Computed values

Q: What does PBEsol (partly with r²SCAN force constants) + T-matrix and Boltzmann transport give for Mn at the Si position in 4H-carborundum (4H structure, k site of the Si sublattice, defect charge +1, 2 unpaired spins, 1E20 defects/cm3, scattering by free electrons and holes omitted, mean over crystal directions) (remark: the same calculation in r2SCAN missed its lab check on dopants that give free carriers; the defect's scattering is probably a little low; leaves out scattering by the defect's spin or reorientation; from a small supercell, whose images affect the defect strongly)?
A: The lattice thermal conductivity at 300 K (with only the defect's force-constant change) is 310 W/(m K).